clean NiSi(010) surface (indexed in Pnma with b as the shortest axis), N atom (bonded to 2 Si and 2 Ni of the surface) of adsorbed atomic N, coverage 0.89 per nm² by r2SCAN ΔSCF on r2SCAN+rVV10 geometries (remark: its lab check passed, but had no case like this; the thin slab distorts; the surface is metastable, as it has a lower form) => core-level N 1s binding energy (from the Fermi level, calibrated to one measured line) 396.60 eV
Cu [Fm-3m], cleavage on the (211) plane, cut between atomic planes 0.73 Å apart by r2SCAN (remark: not checked against measurements) => relaxed work of separation (both faces together, in the 1×1 cell) 3.59 J/m², rigid work of separation (both faces together, unrelaxed) 3.68 J/m², peak traction (in rigid separation) 22.4 GPa, opening at the peak traction 0.53 Å, rigid work of separation per broken bond 0.36 eV
gas-phase fragmentation of the RuH<sub>2</sub>(PF<sub>3</sub>)<sub>3</sub>⁻ anion to RuH(PF<sub>3</sub>)<sub>3</sub>⁻ and atomic hydrogen by ωB97M-V//ωB97X-D3(BJ) (remark: not checked against measurements) => dissociation energy at 0 K 2.48 eV
fragmentation of adsorbed SiF<sub>3</sub>N(CH<sub>3</sub>)<sub>2</sub> into N(CH<sub>3</sub>)<sub>2</sub> and SiF<sub>3</sub> adspecies on Si-terminated t-MoSi<sub>2</sub>(112) by r2SCAN+rVV10//rev-vdW-DF2 (remark: the same calculation in rev-vdW-DF2 missed its lab check) => activation barrier from the adsorbed reactant 0.70 eV, energy of the transition state relative to the gas-phase reactant -0.27 eV
gaseous RuF2Cl⁺, quintet, cation of: chlorodifluororuthenium by ωB97X-D3(BJ) (remark: a ground state's spin is unsure) => Hirshfeld charge on the Ru atom 1.11 e, Hirshfeld charge on each F atom -0.16 e, Hirshfeld charge on the Cl atom 0.20 e, Hirshfeld spin population on the Ru atom 2.92, Hirshfeld spin population on each F atom 0.27, Hirshfeld spin population on the Cl atom 0.54
amorphous In-Zn-O with In:Zn = 2:1, In atom (neighbours O at 2.12, 2.15, 2.19, 2.20 and 2.25 Å; nearest metal In at 3.17 Å; 4.87 Å from the defect) at an O vacancy (charge +1; the missing O was bonded to 3 In; nearest metals In at 1.9 Å, In at 2.1 Å, In at 2.2 Å, Zn at 3.5 Å and Zn at 3.6 Å) by LAK on r2SCAN geometries (remark: a learned potential made the glass; the structure isn't a minimum in HSE06; it may ionize in a larger cell; this form is never the stable one in HSE06) => net s spin on the atom (in its PAW sphere) 0.003 electrons, net p spin on the atom (in its PAW sphere) 0.001 electrons, net d spin on the atom (in its PAW sphere) 0.000 electrons
antipolar orthorhombic (Pbca) HfO<sub>2</sub> where Si occupies 6.25% of the cation sites and uncompensated vacancies occupy 3.12% of the O sites, stress-free, one quasi-random Hf30Si2O62 cell by LDA (remark: not checked against measurements) => shortest edge of the pseudocubic cell 4.927 Å, middle edge of the pseudocubic cell 5.001 Å, longest edge of the pseudocubic cell 5.150 Å
Al3Sc [Pm-3m], free-standing 0.72 nm thick (110) film, 5 atomic layers, both faces Al-terminated, with 4.2 F atoms/nm² adsorbed in an ordered layer on the top face, 300 K, current along [001] by PBEsol on rescaled r2SCAN geometries (remark: not checked against measurements) => ballistic conductance per width 6.32 G₀/nm, ballistic conductance per cross-sectional area 0.680 ×10¹⁵ S/m², ratio to the bulk's ballistic conductance per area 1.16, ratio to the bulk's conductivity (at the same constant relaxation time) 0.762, ratio to the clean film's ballistic conductance (along the same crystal direction) 0.834